Calculated properties

When the Pd7Ag2(10-10) surface [P-31m] is calculated with RPBE, the E_vac − E_F is 4.5 eV. We ran r2SCAN on the Er5Sc2Pd2Te2(0 1 0) surface [Imm2] and found that its E_vac − E_F is 3.5 eV. When the (21-31) surface of La3Pt2 [R-3] is calculated with r2SCAN, the E_vac − E_F is 2.9 eV. When the Ta2Ni7(3 1 0) surface [C2/m] (without spin polarization) is calculated with r2SCAN, the E_vac − E_F is 4.9 eV.